cubic AuPdPtSn intermetallic (F-43m, No. 216); MACE-MPA-0 (machine-learned potential); E_form -0.22 eV per atom
MgMn3Zn4O8 (Cm); PBE+U; E_form -2.00 eV per atom
tetragonal barium titanium hafnium oxide BaTi₂HfO₆ (P4/mmm, No. 123); GGA-PBEsol; E_form -2.82 eV per atom
orthorhombic cobalt silicide CoSi (Pmmn, No. 59); GGA-PBEsol; E_form -0.53 eV per atom; vs experimental value: CoSi (FeSi type, P213): formation enthalpy -24 kcal/mol
3C-CSi (F-43m, No. 216); PBE+D3 (remark: doubtful: it includes the strain energy of another functional's geometry); E_form -0.29 eV per atom; vs experimental value: formation enthalpy -65.3 kJ/mol, or -0.338 eV/atom (cubic, beta, 298.15 K)
Pb3HgSe4 (Pm); PET-OMat-S+D3(BJ) (machine-learned potential); E_form -0.31 eV per atom
Be2TeSe (P-4m2); GGA-PBE; E_form -0.54 eV per atom
monoclinic indium aluminum nitride InAl₂N₃ (Cm, No. 8); PET-MAD-S 1.6 (machine-learned potential); E_form -1.07 eV per atom
orthorhombic CoPtNi₂ intermetallic (Pmmm, No. 47); LDA (remark: doubtful: it includes the strain energy of another functional's geometry); E_form -0.01 eV per atom
Al6C5 (C2/m); SevenNet-0 (machine-learned potential); E_form 0.28 eV per atom
orthorhombic yttrium scandium indium nitride YScInN₃ (Imm2, No. 44); LDA (remark: doubtful: it includes the strain energy of another functional's geometry); E_form -1.43 eV per atom
PbCdTe2 (Pmn21); WC; E_form -0.28 eV per atom
hexagonal silver scandium aluminum oxide Ag₂ScAlO₄ (P-6m2, No. 187); MACE-MPA-0+D3(BJ) (machine-learned potential); E_form -2.24 eV per atom
orthorhombic Cu₃Mn intermetallic (Pmmm, No. 47); GGA-PBE (remark: not the ground state; doubtful: it includes the strain energy of another functional's geometry); E_form 0.10 eV per atom
rhombohedral Pt₃NiAl₄ intermetallic (R3, No. 146); GGA-PBEsol; E_form -0.93 eV per atom
cubic ordered Sn₀.₃₇₅Ge₀.₆₂₅ (P-43m, No. 215); MACE-MPA-0 (machine-learned potential); E_form 0.04 eV per atom
hexagonal tungsten vanadium sulfide WVS₄ (P-6m2, No. 187); rev-vdW-DF2; E_form -1.01 eV per atom
monoclinic GePb₃Sn₃ (Cm, No. 8); LDA; E_form 0.13 eV per atom
monoclinic Al₃B₅Sb₈ (Pm, No. 6); PBE+D3(BJ); E_form 0.49 eV per atom
rhombohedral silver indium telluride AgInTe₂ (R-3m, No. 166); SCAN (remark: doubtful: it includes the strain energy of another functional's geometry); E_form -0.20 eV per atom; vs experimental value: AgInTe2 (I-42d): formation enthalpy -123 kJ/mol
tetragonal tin zinc oxide SnZnO₂ (P4/mmm, No. 123); MACE-MPA-0 (machine-learned potential); E_form -0.94 eV per atom
cubic lithium copper zirconium sulfide LiCuZr₄S₈ (F-43m, No. 216); r²SCAN (remark: doubtful: it includes the strain energy of another functional's geometry); E_form -1.69 eV per atom
YFeNi4Se8 (F-43m); PBE+rVV10L (remark: doubtful: it includes the strain energy of another functional's geometry); E_form -0.36 eV per atom
rhombohedral AgGaOS (R3m, No. 160); r²SCAN (remark: doubtful: it includes the strain energy of another functional's geometry); E_form -0.72 eV per atom